Q: What does HISS give for Hg on the In site (4-fold site) in rhombohedral MgMnIn₄S₈ [R3m] (1 in 8) (remark: not the ground state)?
A: The average DOS within approximately ±0.4 eV of the Fermi level is 0.088 states/eV per atom, the spin polarization ratio near the Fermi energy is 99.92 %, the net μ_spin per cell is 9 μ_B and the largest on-site spin moment is 4.599 μ_B.

Task: estimate the SG4 result for Au on the Cu site in tetragonal Hf₄RhCu [P4/mmm] (1 in 4).
Answer: average DOS within approximately ±0.4 eV of the Fermi level 0.700 states/eV per atom

Q: What does LAK give for a neutral Cu-on-Au antisite in cubic LaAuCu₄ [F-43m] (24-atom cell, from the pure elements) (remark: doubtful: it includes the strain energy of another functional's geometry)?
A: The ΔEf is 0.81 eV.

Q: What does HLE16 give for a neutral In-site vacancy (site 2 of 2) in monoclinic Sc₅In₂GaN₈ [Cm] (32-atom cell)?
A: The largest on-site spin moment is 0.412 μ_B.

Task: estimate the hybrid DFT (HSE06) result for a (010) slab of monoclinic Sr₂Ga₂Ge [C2/m] (4.2 Å film) (remark: doubtful: it includes the strain energy of another functional's geometry).
Answer: surface energy γ 0.71 J m-2

Experiment gives CdO (Fm-3m) a formation enthalpy of -61.7 kcal/mol (monteponite, 298 K).
Task: estimate the RPA@r2SCAN result for monteponite (cadmium oxide).
Answer: enthalpy of formation -1.26 eV atom⁻¹

Q: What does DFT (LDA) give for S substituting for P in Rh4SiP [R-3m] (1 in 4)?
A: The average DOS within approximately ±0.4 eV of the Fermi level is 0.522 states/eV per atom.

Q: What does hybrid DFT (HSE06) give for a (110) slab of tetragonal Ru₂Ni₂Cu [I4/mmm] (5.5 Å film)?
A: The calculated band gap is 0.00 eV.

Q: What does hybrid DFT (HSE06) give for monoclinic Na₃VBr₆ [C2]?
A: The net magnetization is 0.20 μ_B/atom.

Task: estimate the hybrid DFT (HSE06) result for tetragonal Mg₃Cd₃Zn₂Se₈ [P-4].
Answer: calculated largest Eg near the Fermi energy 2.436 eV and calculated electronic gap between occupied and empty levels 2.436 eV

Task: estimate the N12-SX result for monoclinic ThTlTe₂Br [P2₁/m].
Answer: calculated band gap 1.96 eV

Q: What does DFT (PBEsol) give for a neutral Ga-site vacancy in tetragonal MoNi₉Ga₂ [P4/mmm] (48-atom cell, from the pure elements)?
A: The ΔEf is 3.21 eV.

Task: estimate the r2SCAN+rVV10 result for Zr on the In site in monoclinic La₂ScInO₆ [P2₁/c] (1 in 4) (remark: doubtful: it includes the strain energy of another functional's geometry).
Answer: substitution energy E_sub -3.09 eV

Q: What does DFT (PBEsol) give for Sc on the Pu site in tetragonal PuRu₂Si₂ [I4/mmm] (1 in 5)?
A: The substitution energy E_sub is -0.19 eV.

Q: What does DFT (PBEsol) give for a (100) slab of monoclinic NaCoNi₂O₆ [C2/m] (9.3 Å film)?
A: The ionization potential (IP) is 6.36 eV.

Task: estimate the DFT (PBEsol) result for monoclinic Ag₃TeS₃ [P2₁/m].
Answer: cell volume per atom 22.0 Å³ per atom

Task: estimate the PET-OMat-S (machine-learned potential) result for tetragonal La₂YNi [P4mm].
Answer: C44 16.20 GPa, VRH Poisson's ratio 0.303, speed of sound (longitudinal, polycrystalline) 3.074 km s⁻¹, transverse acoustic velocity vT in polycrystalline form 1.635 km s⁻¹ and θD from the mean sound velocity 178.8 K

Q: What does vdW-DF3-opt2 give for a sheet of Hf2ZrNbS8 [Pm] (2 layers)?
A: The work function φ is 5.67 eV.

Q: What does MACE-MPA-0 (machine-learned potential) give for tetragonal TiVAs [P4/nmm] (remark: doubtful: the cell is unstable against strain in DFT)?
A: The C44 is 72.54 GPa and the VRH Poisson's ratio is 0.327.

Task: estimate the PET-OMat-S (machine-learned potential) result for orthorhombic BaSrVO₄ [Cmcm].
Answer: incompressibility 97 GPa

Q: What does DFT (PBEsol) give for a neutral Se-site vacancy in a sheet of ZrTiSe₂Te₂ (36-atom cell, from the pure elements)?
A: The ΔEf is 2.33 eV.

Q: What does rVV10 give for monoclinic TiNbSi₄ [C2/m] (remark: doubtful: it includes the strain energy of another functional's geometry)?
A: The enthalpy of formation is -0.35 eV atom⁻¹.

Q: What does DFT (r2SCAN) give for In substituting for Cu (site 1 of 2) in SrCu3O4 [Cmmm] (1 in 12) (remark: doubtful)?
A: The net μ_spin per cell is 4.056 μ_B.

Task: estimate the WC result for a neutral Au-on-Ni antisite in tetragonal Ni₂AuGa [P4/mmm] (32-atom cell, from the pure elements) (remark: doubtful: it includes the strain energy of another functional's geometry).
Answer: ΔEf 0.57 eV